Calculated properties

## amorphous InGaZnO4 of low density (4.75 g/cm³), O atom (neighbours Zn at 1.92 Å (which has 4 O), In at 2.09 Å (4 O), In at 2.45 Å (6 O), In at 2.48 Å (5 O); 2.73 Å from the defect) at an O vacancy (charge +2; the missing O was bonded to 2 In and 1 Zn; nearest metals In at 2.2 Å, Zn at 2.3 Å, In at 2.4 Å, Ga at 3.2 Å and In at 3.5 Å), 1 eV broadening, energy scale calibrated to ZnO's measured peak
r2SCAN with a full core hole results
remark: such values missed their lab check; a learned potential made the glass; includes a lasting rearrangement of the glass
O K-edge XANES onset energy at σ = 0.25 Mb: 529.89 eV
O K-edge XAS centroid (528–548 eV): 538.09 eV
O K-edge XAS peak position (1st of 5 peaks): 530.3 eV
hν at the 2nd of 5 O K-edge absorption maxima: 532.7 eV
energy of the 3rd of 5 peaks in the O K-edge XAS spectrum: 535.9 eV
X-ray absorption peak energy Ep (O K edge, 4th of 5 peaks): 538.4 eV